DFT results

Compound, Symmetry, System, Functional, Result
Cd2HgSeTe2, Cmc21, "(010) surface, 11.7 Å film", DFT-HSE06, theoretical smallest direct gap 1.652 eV
Y₈P₃S₄, C2/m, "neutral phosphorus vacancy (site 2 of 2), 30 atoms per supercell", vdW-DF3-opt1, D(E) averaged from about 0.4 eV below to about 0.4 eV above EF 0.431 states/eV per atom
RuNiGeSi, P2₁, -, PET-OMat-S (machine-learned potential), mean atomic volume 13.0 A^3/atom
Zr₄Zn₃Al intermetallic, P4/mmm, "(110) face, film 4.3 angstroms in thickness", DFT-HSE06, D(E) averaged from about 0.2 eV below to about 0.2 eV above EF 0.855 states/eV per atom